First-principles data

crystal  symmetry  case  theory  result
W₅RuPt₄  P4/mmm  (101) slab, 10.8 Å film  DFT-PBEsol  surface energy σ 3.21 J/m^2
Y3AgIn5  P31m  -  DFT (LDA)  density of states within about 0.4 eV of the Fermi energy 0.457 states/eV per atom
Ba₂GeBi₂  C2/m  (010) slab, 4.6 Å film  DFT-PBEsol  surface energy σ 0.45 J/m^2
ordered LaAl₀.₇₅Ga₀.₂₅O₃  P1̄  -  hybrid DFT (HSE06)  highest phonon frequency at q = 0 for the cell used in the calculation 762.8 cm-1